| formula | symmetry | method | result |
|---|---|---|---|
| TiIr2Al3 | Pmc21 | DFT-r2SCAN | plasma frequency ω_p 2.84 eV; r.m.s. Fermi speed 4.92 ×10⁵ m/s; bulk resistivity × electron mean free path 31.5 ×10⁻¹⁶ Ω m²; minimum plasma energy ħω_p 1.11 eV; ħω_p (max) 4.33 eV; ρ_0λ along the best axis 14.4 ×10⁻¹⁶ Ω m² |
| CuIrMg₃PdY₃ | P6̄, no. 174 | DFT-r2SCAN | plasma frequency ω_p 3.14 eV; r.m.s. Fermi speed 3.21 ×10⁵ m/s; bulk resistivity × electron mean free path 19.5 ×10⁻¹⁶ Ω m²; minimum plasma energy ħω_p 2.53 eV; ħω_p (max) 4.11 eV; ρ_0λ along the best axis 11.3 ×10⁻¹⁶ Ω m² |
| intermetallic Sc₂Mg₃Ag₂ | C2/m, no. 12 | DFT-r2SCAN | plasma frequency ω_p 4.26 eV; r.m.s. Fermi speed 4.77 ×10⁵ m/s; bulk resistivity × electron mean free path 13.9 ×10⁻¹⁶ Ω m²; minimum plasma energy ħω_p 3.92 eV; ħω_p (max) 4.67 eV; ρ_0λ along the best axis 12.2 ×10⁻¹⁶ Ω m² |
| intermetallic Zr₄Pd₃Pt | Pm, no. 6 | DFT-r2SCAN | plasma frequency ω_p 2.92 eV; r.m.s. Fermi speed 2.97 ×10⁵ m/s; bulk resistivity × electron mean free path 18.5 ×10⁻¹⁶ Ω m²; minimum plasma energy ħω_p 2.61 eV; ħω_p (max) 3.26 eV; ρ_0λ along the best axis 15.2 ×10⁻¹⁶ Ω m² |
| Hf2CBi | P63/mmc | DFT-r2SCAN | plasma frequency ω_p 5.70 eV; r.m.s. Fermi speed 7.44 ×10⁵ m/s; bulk resistivity × electron mean free path 11.6 ×10⁻¹⁶ Ω m²; minimum plasma energy ħω_p 3.47 eV; ħω_p (max) 6.54 eV; ρ_0λ along the best axis 8.72 ×10⁻¹⁶ Ω m² |
| Y4MgAg5 | P4/mmm | DFT-r2SCAN | plasma frequency ω_p 4.48 eV; r.m.s. Fermi speed 5.48 ×10⁵ m/s; bulk resistivity × electron mean free path 14.5 ×10⁻¹⁶ Ω m²; minimum plasma energy ħω_p 4.11 eV; ħω_p (max) 4.66 eV; ρ_0λ along the best axis 13.3 ×10⁻¹⁶ Ω m² |
| intermetallic Mg₇Ag | Fm3̄m, no. 225 | DFT-r2SCAN | plasma frequency ω_p 7.40 eV; r.m.s. Fermi speed 10.2 ×10⁵ m/s; bulk resistivity × electron mean free path 9.73 ×10⁻¹⁶ Ω m² |
| intermetallic Sc₂ZnIn₂ | Amm2, no. 38 | DFT-r2SCAN | plasma frequency ω_p 4.09 eV; r.m.s. Fermi speed 5.08 ×10⁵ m/s; bulk resistivity × electron mean free path 16.1 ×10⁻¹⁶ Ω m²; minimum plasma energy ħω_p 3.34 eV; ħω_p (max) 5.19 eV; ρ_0λ along the best axis 11.7 ×10⁻¹⁶ Ω m² |